First-principles data

mBEEF run on tetragonal AlPt5 (#123), (110) surface plane, 5.9 Å film (remark: doubtful: it includes the strain energy of another functional's geometry) finished: γ_surf = 1.89 J/m²
DFT (LDA) run on Sn4SbAs2 (I-42m), (101) surface, 5.2 Å film finished: electron work function = 4.55 eV
DFT-HSE06 run on tetragonal As3SiTi2 (#115), neutral Si monovacancy, 24-atom cell, from the pure elements (remark: doubtful: it includes the strain energy of another functional's geometry) finished: formation enthalpy = -0.10 eV
r2SCAN+D3(BJ)+SOC run on trigonal Au3Rh2Zn4 (#164), (10-10) surface plane, 3.7 Å film (remark: doubtful: it includes the strain energy of another functional's geometry) finished: γ_surf = 1.79 J/m²
AM05 run on tetragonal AuLaO (#129), (101) surface plane, 7.0 Å film finished: electron affinity (EA) = 2.74 eV
DFT-HSE06 run on monoclinic Al3Ga2Mg2 (#12), (100) surface plane, 4.7 Å film finished: near-Fermi-level density of states (DOS, window half-width ≈ 0.2 eV) = 0.339 states/eV per atom
DFT-HSE06 run on tetragonal Cu4MnSc5 (#123), (101) surface plane, 12.5 Å film (remark: doubtful) finished: electron work function = 3.47 eV
DFT-HSE06 run on In3GaAl4Sb3As5 (Pm) finished: mixing energy relative to In3GaAl4Sb8 and In3GaAl4As8 in the Pm structure = 21.23 meV atom⁻¹
DFT-r2SCAN run on cubic Mo3Rh (#223) finished: atomic volume = 15.3 A^3/atom
DFT-PBEsol run on tetragonal InMgZr2 (#139) finished: near-Fermi-level density of states (DOS, window half-width ≈ 0.4 eV) = 0.882 states/eV per atom
DFT-r2SCAN run on monoclinic MgO8Ta2Ti (#5), neutral Ta monovacancy (6-fold site), 24-atom cell, from the pure elements finished: formation enthalpy = 16.95 eV
WC run on tetragonal HfPdTaTi (#99), (110) surface plane, 11.4 Å film (remark: doubtful: it includes the strain energy of another functional's geometry) finished: γ_surf = 2.18 J/m²